First-principles data

r2SCAN+rVV10 run on α-cristobalite SiO2(101) with 4.9 single silanols per nm², band of the O-H stretch of weakly hydrogen-bonded OH bonded to Si (the lower in wavenumber of 2 such; one mode per cell) at the reacting site before the step Al-O-H* + HfCl4 → Al-O-HfCl3* + HCl (earlier: AlMe3 monomer binds at O-H and loses Me as CH4, then H2O replaces the grafted group's Me with OH, releasing CH4 (twice)), 1.6 nm² cell (remark: such values missed their lab check in r2SCAN+rVV10; rough for a hydrogen-bonded group) finished: anharmonic vibrational frequency in the Morse approximation = 3509 cm-1
r2SCAN+rVV10 run on (0001) face of beta-Si3N4 carrying 6.0 NH2 sites and 6.0 NH sites per nm², band of the antisymmetric N-H stretch of weakly hydrogen-bonded NH2 bonded to Hf and Si (one mode per cell) at the reacting site before the step N-Hf(NH2)(NMe2)2* + NH3 → N-Hf(NH2)2(NMe2)* + HNMe2 (earlier: Hf(NMe2)4 binds at N-H and loses NMe2 as HNMe2, then NH3 replaces the grafted group's NMe2 with NH2, releasing HNMe2), slab model with a cell area of 1.5 nm² (remark: such values missed their lab check in r2SCAN+rVV10; rough for a hydrogen-bonded group) finished: anharmonic vibrational frequency in the Morse approximation = 3378 cm-1
r2SCAN+rVV10 run on amorphous InGaZnO4 with a surface OH density of 6.9 nm⁻², band of the O-H stretch of hydrogen-bonded OH bonded to Ga and In (one mode per cell) at the reacting site before the step O-H* + O-AlMe2* → (O)2AlMe* + CH4 (earlier: AlMe3 monomer binds at O-H and loses Me as CH4), slab model with a cell area of 1.2 nm² (remark: such values missed their lab check in r2SCAN+rVV10; one small patch, and a learned potential made the glass; noisy force constants; rough for a hydrogen-bonded group) finished: anharmonic vibrational frequency in the Morse approximation = 3203 cm-1
r2SCAN+rVV10 run on hydroxylated (-111) face of monoclinic-phase HfO2 with singly coordinated OH at 2.3 nm⁻² and bridging OH at 2.3 nm⁻², band of the O-H stretch of hydrogen-bonded OH bonded to two Hf (2 modes per cell) at the reacting site before the step O-H* + SiCl4 → O-SiCl3* + HCl, slab model with a cell area of 1.3 nm² (remark: such values missed their lab check in r2SCAN+rVV10; rough for a hydrogen-bonded group) finished: anharmonic vibrational frequency in the Morse approximation = 2811 cm-1
r2SCAN+rVV10 run on α-Al2O3(1-102) (hydroxylated, terminal OH: 4.1 nm⁻², bridging OH: 4.1 nm⁻²), band of the O-H stretch of weakly hydrogen-bonded OH bonded to Al (one mode per cell) at the reacting site after the step O-H* + HfCl4 → O-HfCl3* + HCl, slab model with a cell area of 1.2 nm² (remark: such values missed their lab check in r2SCAN+rVV10; the product may have lower forms; rough for a hydrogen-bonded group) finished: anharmonic vibrational frequency in the Morse approximation = 3650 cm-1
r2SCAN+rVV10 run on (10-10) surface of AlN with one OH group bonded to each outermost aluminum and one hydrogen atom to each outermost nitrogen, band of the O-H stretch of hydrogen-bonded OH bonded to Al (one mode per cell) at the reacting site after the step O-H* + SiMe3(NMe2) → O-SiMe3* + HNMe2, slab model with a cell area of 0.9 nm² (remark: the product may have lower forms; rough for a hydrogen-bonded group) finished: anharmonic vibrational frequency in the Morse approximation = 3489 cm-1